Relaxed structures from a DFT study of gaseous MnCp(CO)(OH2); name: aqua(carbonyl)(cyclopentadienyl)manganese

They can include metastable forms and fragments. An ion may have rearranged or come apart. Learned potentials proposed many of the starting structures.

The neutral form of MnCp(CO)(OH2) (6 C, 7 H, 1 Mn and 2 O atoms, quintet), relaxed in ωB97X-D3(BJ):
16
pbc="F F F"
Mn 0.625 0.508 -0.322
C -1.39 -0.691 -0.139
C -0.44 -1.549 -0.768
C 0.586 -1.834 0.175
C 0.285 -1.139 1.376
C -0.942 -0.441 1.188
H -2.32 -0.333 -0.586
H -0.507 -1.946 -1.782
H 1.459 -2.464 0.001
H 0.879 -1.155 2.291
H -1.454 0.163 1.939
C 2.287 1.224 -1.007
O 3.313 1.601 -1.401
O -0.541 2.511 -0.088
H -0.338 3.142 -0.791
H -1.501 2.403 -0.084

The cation of MnCp(CO)(OH2) (6 C, 7 H, 1 Mn and 2 O atoms, charge +1, sextet), relaxed in ωB97X-D3(BJ):
16
pbc="F F F"
Mn 0.317 0.59 -0.22
C -1.476 -0.858 -0.087
C -0.424 -1.515 -0.794
C 0.673 -1.677 0.1
C 0.312 -1.096 1.35
C -1.022 -0.6 1.237
H -2.468 -0.633 -0.483
H -0.475 -1.881 -1.821
H 1.615 -2.182 -0.125
H 0.924 -1.086 2.253
H -1.601 -0.139 2.039
C 2.4 1.14 -1.099
O 3.437 1.247 -1.507
O -0.549 2.561 -0.286
H -0.204 3.421 -0.567
H -1.46 2.708 0.01

The anion of MnCp(CO)(OH2) (6 C, 7 H, 1 Mn and 2 O atoms, charge -1, quartet), relaxed in ωB97X-D3(BJ):
16
pbc="F F F"
Mn 1.16 0.084 0.173
C -1.223 -0.636 -0.06
C -0.386 -1.555 -0.748
C 0.504 -2.138 0.199
C 0.207 -1.579 1.48
C -0.864 -0.654 1.315
H -2.002 -0.018 -0.51
H -0.41 -1.764 -1.819
H 1.253 -2.905 -0.009
H 0.691 -1.841 2.423
H -1.318 -0.052 2.103
C 1.76 1.673 -0.342
O 2.083 2.779 -0.716
O -0.824 3.074 -1.298
H -0.736 2.177 -0.937
H 0.106 3.355 -1.256

The neutral form of Mn(CO)(OH2) (1 C, 2 H, 1 Mn and 2 O atoms, quartet), relaxed in ωB97X-D3(BJ):
6
pbc="F F F"
Mn -0.297 0.134 -0.162
C -1.84 1.184 -0.281
O -2.796 1.834 -0.352
O 1.395 -1.015 -0.023
H 1.346 -1.655 0.701
H 2.191 -0.482 0.117

The cation of Mn(CO)(OH2) (1 C, 2 H, 1 Mn and 2 O atoms, charge +1, quintet), relaxed in ωB97X-D3(BJ):
6
pbc="F F F"
Mn -0.307 0.21 -0.055
C -1.902 1.298 -0.357
O -2.822 1.924 -0.533
O 1.366 -0.931 0.257
H 1.496 -1.574 0.966
H 2.17 -0.927 -0.278

The anion of Mn(CO)(OH2) (1 C, 2 H, 1 Mn and 2 O atoms, charge -1, quintet), relaxed in ωB97X-D3(BJ):
6
pbc="F F F"
Mn -0.8 0.351 -0.07
C -2.387 1.636 -0.282
O -3.292 2.372 -0.403
O 2.417 -1.77 0.32
H 1.445 -1.735 0.339
H 2.615 -0.853 0.097

The neutral form of MnCp(OH2) (5 C, 7 H, 1 Mn and 1 O atoms, quintet), relaxed in ωB97X-D3(BJ):
14
pbc="F F F"
Mn -0.289 0.896 0.226
C -0.719 -1.251 -0.627
C 0.331 -0.688 -1.404
C 1.455 -0.505 -0.554
C 1.1 -0.951 0.747
C -0.244 -1.411 0.703
H -1.708 -1.529 -0.993
H 0.289 -0.46 -2.47
H 2.424 -0.101 -0.851
H 1.748 -0.95 1.624
H -0.804 -1.835 1.538
O -0.819 2.825 0.738
H -1.543 2.743 1.384
H -1.219 3.215 -0.061

The cation of MnCp(OH2) (5 C, 7 H, 1 Mn and 1 O atoms, charge +1, sextet), relaxed in ωB97X-D3(BJ):
14
pbc="F F F"
Mn -0.312 0.782 0.171
C -0.702 -1.305 -0.647
C 0.345 -0.711 -1.412
C 1.449 -0.472 -0.538
C 1.082 -0.917 0.766
C -0.249 -1.43 0.699
H -1.668 -1.637 -1.032
H 0.323 -0.512 -2.485
H 2.416 -0.057 -0.825
H 1.719 -0.901 1.652
H -0.806 -1.877 1.524
O -1.061 2.664 0.624
H -1.43 2.947 1.474
H -1.105 3.427 0.028

The anion of MnCp(OH2) (5 C, 7 H, 1 Mn and 1 O atoms, charge -1, sextet), relaxed in ωB97X-D3(BJ):
14
pbc="F F F"
Mn -0.618 -0.739 0.414
C -0.003 1.769 -0.549
C 0.964 1.517 0.462
C 1.82 0.479 0.002
C 1.381 0.089 -1.292
C 0.254 0.886 -1.633
H -0.808 2.506 -0.499
H 1.033 2.026 1.426
H 2.662 0.051 0.551
H 1.826 -0.692 -1.913
H -0.319 0.825 -2.561
O -2.954 -3.243 1.979
H -2.263 -3.139 1.299
H -2.978 -2.335 2.316
